{"compound": "(100)-oriented Ni₄Cu₃Zn surface", "space_group": "I4/mmm, no. 139", "system": "7.9 Å film", "method": "HISS", "computed E_gap [eV]": 0.0}
{"compound": "Ti2NbSn", "space_group": "Cmcm", "system": "(110) surface, 10.4 Å film", "method": "LDA", "computed E_gap [eV]": 0.0}
{"compound": "pyrite-type GeN₂", "space_group": "Pa3̄, no. 205", "method": "WC", "computed E_gap [eV]": 2.5}
{"compound": "Zr2NbBi", "space_group": "P4/mmm", "system": "(110) surface, 7.8 Å film", "method": "HSE03", "computed E_gap [eV]": 0.0}